Cs4Rb2Fe2O5 (C2/m) / PBE+U / formation energy: -1.44 eV/atom
MgCu2TiO4 (P-6m2) / DFT (PBE) / formation energy: -1.65 eV/atom
SnSi11 (Cm) / WC (remark: doubtful: it includes the strain energy of another functional's geometry) / formation energy: 0.05 eV/atom
La2YTaO7 (Cmmm) / DFT (PBE) (remark: doubtful: it includes the strain energy of another functional's geometry) / formation energy: -3.30 eV/atom